DFT results

At the LDA level, a rhombohedral AlCuRu₄Mo₂(112̄0) slab in R3̄m (slab thickness = 10.6 Å) shows a work function of 4.86 eV. At the LDA level, tetragonal Cu₃PtSr₂As₄ in P4̄m2 (remark: doubtful: it includes the strain energy of another functional's geometry) shows an enthalpy of formation of -0.59 eV per atom. At the HSE06 level, substitutional tin on the platinum site (Sn_Pt) in CuAu-I-type MnPt (on 1 of 16 sublattice sites) (remark: doubtful: the run may have ended in a false, metastable or unconverged electronic or spin state) shows an electronic density of states near the Fermi level (within about 0.4 eV) of 0.255 states/eV per atom and a largest single-site spin moment (m_max) of 4.408 μ_B. According to HSE06, a monoclinic Ni₇Pt₅(001) slab in C2/m (slab thickness = 5.5 Å) (remark: doubtful: the cells may be in different spin or electronic states, so their differences needn't come from the stated change) has an electronic density of states near the Fermi level (within about 0.2 eV) of 0.319 states/eV per atom, a spin polarization P close to the Fermi level of -18.97 % and a largest single-site spin moment (m_max) of 1.454 μ_B. According to TASK, orthorhombic BiAl₂SbO₈ in Cmmm has a calculated min. direct gap of 1.405 eV. At the HSE12 level, a monoclinic Ga₂ZnSr₂(010) slab in C2/m (slab thickness = 4.7 Å) shows an electronic density of states near the Fermi level (within about 0.2 eV) of 0.437 states/eV per atom. According to LDA, monoclinic MnAg₂F₆ in C2/m has a largest single-site spin moment (m_max) of 2.930 μ_B. According to HISS, cubic Pd₃V in Pm3̄m (remark: doubtful: the run may have ended in a false, metastable or unconverged electronic or spin state) has an electronic density of states near the Fermi level (within about 0.4 eV) of 0.580 states/eV per atom, a spin polarization P close to the Fermi level of -10.93 % and a largest single-site spin moment (m_max) of 2.435 μ_B. At the r2SCAN level, substitutional cobalt on the tin site (Co_Sn) in stannite-type SnHgCu₂Te₄ (on 1 of 4 sublattice sites) shows a lattice parameter a of 6.197 Å, a c-axis lattice parameter of 12.27 Å, an average distance from the impurity site to the 4 nearest atoms of 2.549 Å and a relative variation of the volume per atom of -2.731 %. According to PET-OMat-S (machine-learned potential), tetragonal Al₆Pt₂FeMn₃ in I4mm has an average volume per atom of 13.1 Å³/atom. According to r2SCAN, InGa2Te4 in I-42m has a lattice parameter a of 6.377 Å, a c-axis lattice parameter of 11.73 Å, a D_calc of 5.324 g cm⁻³, a mean nearest-neighbour distance of 2.731 Å and a smallest interatomic separation of 2.715 Å. According to TASK, substitutional strontium on the cadmium site (Sr_Cd) in B1 CdO (on 1 of 16 sublattice sites) (remark: doubtful: the average over energy may be far from the value at the Fermi level itself, and can even change the other way) has an electronic density of states near the Fermi level (within about 0.4 eV) of 0.017 states/eV per atom. At the r2SCAN level, a hexagonal Cu₃Pt(0001) slab in P6₃/mmc (slab thickness = 6.3 Å) shows a mean nearest-neighbour distance of 2.572 Å, a z_max − z_min of the slab's atomic positions of 4.202 Å and a smallest interatomic separation of 2.560 Å. At the r2SCAN level, the (110) surface of RhPdAgIn in F-43m (6.7 Å film) shows a mean nearest-neighbour distance of 2.721 Å, a z_max − z_min of the slab's atomic positions of 4.766 Å and a smallest interatomic separation of 2.681 Å. According to r2SCAN+D3(BJ), substitutional arsenic on the sulfur site (As_S) (next to 3 Ca and 3 Sb) in rhombohedral Ca₃Sb₂S₄Te₂ in R3̄m (on 1 of 16 sublattice sites) (remark: doubtful) has a c-axis lattice parameter of 60.05 Å. According to optB86b-vdW, substitutional iron on the copper site (Fe_Cu) in cubic Ir₄Cu₃CaO₁₂ in Im3̄ (on 1 of 6 sublattice sites) (remark: doubtful: the average over energy may be far from the value at the Fermi level itself, and can even change the other way) has an electronic density of states near the Fermi level (within about 0.4 eV) of 0.742 states/eV per atom. According to PBEsol, a scheelite-type MoBaO₄(001) slab (slab thickness = 6.3 Å) has a calculated band gap of 3.98 eV. In experiments on bulk MoBaO4 (scheelite, I41/a), the optical gap is 4.3 eV (powder, solid-state synthesis at 900 C, crystallite size 154 nm, UV-Vis absorption). At the PBEsol level, Au substituting for Fe in Fe2Al3Si in Fd-3m (1 in 8) shows a substitution energy of 1.29 eV. At the r2SCAN level, Ge2Te3 in R-3m shows an average volume per atom of 28.3 Å³/atom. According to mBEEF, the (11-20) surface of LaYSeS in R3m (12.1 Å film) has an electronic density of states near the Fermi level (within about 0.2 eV) of 0.516 states/eV per atom. According to r2SCAN, the (110) surface of RhPt2Zn3 in P4/mmm (10.7 Å film) (remark: doubtful) has an electronic density of states near the Fermi level (within about 0.2 eV) of 0.378 states/eV per atom. According to MACE-MPA-0 (machine-learned potential), a neutral cobalt antisite on the iridium site (Co_Ir) in tetragonal CoIrFe₄Si₂ in P4̄m2 (32-atom supercell, elemental reference states) has a ΔEf of 0.10 eV. At the MS0 level, a tetragonal In₆Ir₄Sr(001) slab in I4̄2m (slab thickness = 5.0 Å) shows a work function of 4.31 eV. At the r2SCAN level, tetragonal Pd₄As in P4̄2₁c shows a lattice parameter a of 5.207 Å, a c-axis lattice parameter of 5.712 Å, a D_calc of 10.73 g cm⁻³, a mean nearest-neighbour distance of 2.463 Å and a smallest interatomic separation of 2.463 Å.